DFT results

* bare (110)-oriented molybdenum surface, F atom (in F4Mo; bonded to Mo, and to Mo of the surface; one of 3 alike) of reacted MoF6 (split into F4Mo (on Mo) and 2 × F (on Mo)), at a coverage of 0.89/nm²: PBEsol ΔSCF on r2SCAN+rVV10 geometries (remark: its lab check passed, but had no case like this; other products may be lower) core-level F 1s binding energy (from the Fermi level, calibrated to one measured line) 684.53 eV
* IGZO in No. 10, selenium substituting for oxygen, with an ordered cation distribution, O site with local environment 1 Ga + 3 In, mean neighbour distance 2.15 Å, net spin moment 1 μB when the charge is +3 and 0 μB when it is +2, in a metastable geometry when it is +2: HSE06 hybrid DFT (remark: it has rearranged away from the named sites; one charge is never the lowest (negative U); an unsure charge correction; one vibration describes it poorly; such values missed their lab check) Huang Rhys factor (charge +3, from the geometry of charge +2) 50, effective phonon energy (charge +3, along the +3/+2 configuration coordinate) 15 meV, Huang Rhys factor (charge +2, from the geometry of charge +3) 91, effective phonon energy (charge +2, along the +3/+2 configuration coordinate) 17 meV, emission width at 0 K (electron capture at charge +3) 0.42 eV
* CH3Cl(a) → CH3(a) + Cl(a) on the Si-terminated (112) face of the tetragonal polymorph of WSi2: harmonic transition-state theory on rev-vdW-DF2 (remark: this method missed its lab check on barriers) log10 of the forward rate constant in s⁻¹ (200 °C) 6.1, log10 of the forward rate constant in s⁻¹ (300 °C) 7.1, log10 of the forward rate constant in s⁻¹ (400 °C) 7.8, log10 of the backward rate constant in s⁻¹ (300 °C, per site at unit coverages) -13.5, log10 of the reaction probability per collision from the gas (300 °C) -4.4
* Si4O5N2-on-silicon system with (001) substrate orientation, model's 3 Si atoms bonded to four O in the amorphous Si4O5N2 in a stack: PBEsol on HSE06 geometries (remark: atoms' shifts narrowly missed their lab check; one small model of the interface; the frozen core made Si's shifts 12% too large in test molecules; includes this model's interface dipole) mean initial-state Si 2p binding-energy shift (relative to the mean line inside the Si) 1.64 eV, lowest initial-state Si 2p binding-energy shift (relative to the mean line inside the Si) 1.56 eV, highest initial-state Si 2p binding-energy shift (relative to the mean line inside the Si) 1.77 eV
* one Ca atom on free-standing monolayer 1H-MoS2 with one Mo vacancy, at the transition state for passing through: r2SCAN+rVV10 distance from the sheet's mid-plane 1.98 Å, Bader charge of Ca 1.49 e, Hirshfeld moment of Ca 0.02 μB, net spin moment 2 μB, shortest Ca-S distance 2.49 Å, deformation energy of the sheet 1.54 eV
* tetragonal P42/nmc Hf0.5Zr0.5O2 with Ti substituting 6.25% of the cations, ε_xx = ε_yy = +2% referred to the polar phase's (111) plane, this phase's own lowest-energy orientation, one SQS realization, Hf15Zr15Ti2O64: DFT-LDA (remark: not checked against measurements; the tetragonal cell is distorted, and is tetragonal only on average) shortest edge of the pseudocubic cell 5.009 Å, middle edge of the pseudocubic cell 5.058 Å, longest edge of the pseudocubic cell 5.158 Å
* *AlH2F → *AlHF + *H on the Al/Rh-terminated RhAl(110) facet: harmonic transition-state theory on optB88-vdW//rev-vdW-DF2 (remark: the same calculation in rev-vdW-DF2 missed its lab check on barriers; a bond is so stretched that an adsorbate may be little more than its pieces) log10 of the backward rate constant in s⁻¹ (300 °C, per site at unit coverages) 11.8
* pristine m-HfO2(-111), ordered monolayer of the carboxylic acid C13H23F3O2 (R-COOH → RCOO* + H*, R = 12,12,12-trifluorododecyl, H* on a surface anion), Γ = 2.29 molecules nm⁻², 1/cell: BEEF-vdW on rev-vdW-DF2 geometries (remark: this kind of calculation missed its lab check; such changes were mostly too negative) change in work function on coating (the step in the vacuum level, with no band bending) -1.08 eV
* Cl-transfer step from adsorbed WCl6 to the W(110) surface, WCl6* → WCl5* + Cl*: rev-vdW-DF2 (remark: this method missed its lab check; it probably has a faster way to split) activation barrier from the adsorbed reactant 0.14 eV, energy of the transition state relative to the gas-phase reactant -3.01 eV
* hydroxylated α-cristobalite SiO2(101) (single silanols, 4.9 OH/nm²), Si atom (in C4H12NO3Si; bonded to N and 2 C, and to O of the surface) of the adsorbed product of the step O-SiMe2(NMe2)* + O3 → O-SiMe2(NMeCH2-OOOH)* (earlier: SiMe2(NMe2)2 binds at O-H and loses NMe2 as HNMe2), at a coverage of 0.61/nm²: r2SCAN+rVV10 (remark: the product may have lower forms) bond length Si-N 1.78 Å, bond length Si-C 1.85 Å, bond length Si-O (to the surface) 1.64 Å, height above the adsorbate-free surface's top heavy atom 1.6 Å
* CCHCHCHC + O → CCHCCHC + OH reaction with all species adsorbed on Ni(111): r2SCAN+rVV10//rev-vdW-DF2 (remark: the same calculation in rev-vdW-DF2 missed its lab check; a much lower path may exist) activation barrier from the separately adsorbed reactants 1.89 eV
* zinc(II) sulfide in No. 216, Frank partial bounding an intrinsic stacking fault, (111) stacking fault bounded by 1/3⟨111⟩ partials running along ⟨110⟩, minimum-energy core found, arrayed dipoles with a core-to-core spacing of 19 Å: r2SCAN meta-GGA (remark: not checked against measurements) core energy (core radius b, mean of the S and Zn cores) 0.894 eV/Å, line energy (core, elastic and stacking fault parts, mean of the S and Zn cores) 1.043 eV/Å, prelogarithmic elastic factor 0.260 eV/Å, excess volume per unit length (mean of the S and Zn cores) 0.8 Å³/Å
* copper in No. 225, substitutional-interstitial Al-O pair (Al on the Cu site), supercell: 108 sites, separation: 1.73 Å, shared host neighbors: none, Cu neighbors of O: 3: r2SCAN meta-GGA change in the relaxation volume on pairing 1.6 Å³, largest displacement of a host atom 0.29 Å, Bader charge of Al 1.98 e, shortest Al-Cu distance 2.38 Å, displacement of Al off the lattice site 0.30 Å, Bader charge of O -1.30 e
* aluminum antimonide, ruthenium substituting for aluminum: r2SCAN+rVV10 with HSE06 band edges (remark: spin-orbit coupling matters here, and is left out; less sure for a partly filled d or f shell; a charge may not be stable) transition level above valence band (0/-1) 1.26 eV, transition level below conduction band (0/-1) 0.49 eV, transition level above valence band (-1/-2) 1.35 eV, transition level below conduction band (-1/-2) 0.41 eV
* wurtzite AlN with Gd on 33.3% of the cation sites, stress-free, one quasi-random Al32Gd16N48 cell: DFT-LDA (remark: not checked against measurements) lattice constant a 3.327 Å, lattice constant c 5.176 Å
* gas-phase dissociative ionization e⁻ + Si(OH)(OEt)2 → Si(OEt)2⁺ + OH + 2 e⁻: ωB97M-V//ωB97X-D3(BJ) (remark: not checked against measurements) thermochemical threshold energy at 0 K 11.57 eV